Calculated properties

When orthorhombic Au₅TiZn₄ [Pmmm] is calculated with r²SCAN, the modulus of the Ti atomic spin moment with SO coupling is 0.76 μ_B.

When monoclinic La₆P₅S [C2/m] is calculated with r²SCAN+rVV10, the average atomic basin volume of lanthanum from Bader analysis is 22.4 Å³, the average atomic basin volume of phosphorus from Bader analysis is 32.6 Å³ and the average atomic basin volume of sulfur from Bader analysis is 29.9 Å³.

When orthorhombic FeIn₂O₈Te [Cmmm] is calculated with HSE, the calculated minimum direct energy gap is 1.14 eV.

We ran r²SCAN shifted to the HSE06 gap on RbNpVO6 [C2] and found that its refractive index (589 nm, 27° from c) is 1.69, its RI at 589 nm (vibration direction 34° from a) is 1.86 and its nb(589 nm) is 1.87.

When monoclinic F₆K₂Zr [C2/c] is calculated with r²SCAN with spin–orbit coupling, the valence-band spin-splitting energy is 0.00 meV, the spin-splitting coefficient αVB is 0.00 eV Å, the SOC-induced conduction-band spin splitting is 0.00 meV and the conduction-band spin-splitting coefficient α is 0.00 eV Å.

We ran r²SCAN+rVV10 on tetragonal Bi₂Ga₂Sn [P4/mbm] and found that its imaginary part of the interband dielectric function at 3 eV is 12 and its imaginary part of the interband dielectric function at 5 eV is 2.2.

When rhombohedral Ir₃PtRh₃ [R3̄] is calculated with r²SCAN, the Rh-site Vzz is 1.68 ×10²¹ V/m² and the asymmetry parameter η of the Rh EFG tensor is 0.49.

We ran r²SCAN on Y2Pd5Sn2 [P4/mmm] and found that its first-neighbor distance r(Pd–Sn) is 2.60 Å, its shortest Pd–Pd distance is 2.89 Å, its first-neighbor distance r(Y–Pd) is 2.89 Å and its first-neighbor distance r(Y–Sn) is 3.35 Å.

When orthorhombic AlPdPt₂Ti₃Zn₂ [Amm2] is calculated with r²SCAN, the Pd-site Vzz is 5.11 ×10²¹ V/m², the asymmetry parameter η of the Pd EFG tensor is 0.20, the Pd quadrupolar coupling magnitude is 81.5 MHz, the highest NQR transition frequency for Pd is 24.3 MHz, the Zn-site Vzz is 4.88 ×10²¹ V/m² and the asymmetry parameter η of the Zn EFG tensor is 0.21.

When Mg3NpZr2N6 [C2/m] is calculated with r²SCAN, the modulus of the Np atomic spin moment with SO coupling is 2.36 μ_B.

We ran r²SCAN on tetragonal Al₄ScY₅ [P4/mmm] and found that its bare plasma frequency ωpl is 2.65 eV, its vF,rms is 4.19 ×10⁵ m/s, its resistivity–mean free path product (ρλ) is 31.7 ×10⁻¹⁶ Ω m², its minimum plasma frequency is 1.75 eV, its maximum Drude plasma frequency is 3.00 eV and its product of resistivity and electron mean free path along the most favourable axis is 25.0 ×10⁻¹⁶ Ω m².

We ran r²SCAN on Sr2Pt7GaP3 [I-4m2] and found that its bulk elastic modulus is 156 GPa.

When triclinic C₃₆H₁₆N₄O₂ [P1̄] is calculated with r²SCAN+rVV10, the O-site Vzz is -15.9 ×10²¹ V/m², the asymmetry parameter η of the O EFG tensor is 0.01, the O quadrupolar coupling magnitude is 9.83 MHz and the highest NQR transition frequency for O is 2.95 MHz.

When tetragonal BrLuO [P4/nmm] is calculated with r²SCAN+rVV10, the me* is 0.52 m₀.

When rhombohedral CoFe₆Pt [R3̄m] is calculated with r²SCAN, the bare plasma frequency ωpl is 5.56 eV, the vF,rms is 5.62 ×10⁵ m/s, the resistivity–mean free path product (ρλ) is 12.4 ×10⁻¹⁶ Ω m², the minimum plasma frequency is 5.48 eV, the maximum Drude plasma frequency is 5.71 eV and the product of resistivity and electron mean free path along the most favourable axis is 12.4 ×10⁻¹⁶ Ω m².

When tetragonal AgAu₃Ca₂Sn₄ [P4̄m2] is calculated with r²SCAN, the Re(ε) at 633 nm is -1.4 and the imaginary part of the dielectric function at 633 nm is 9.9.